* WOF₄ on silicon-terminated tetragonal WSi₂(112) with a pre-existing CH₃ coverage of 4.8 per nm², A = 1.24 nm²: rev-vdW-DF2 longest tungsten-fluorine bond length in the adsorbate 1.89 Å, d(W–O) in the adsorbate 1.69 Å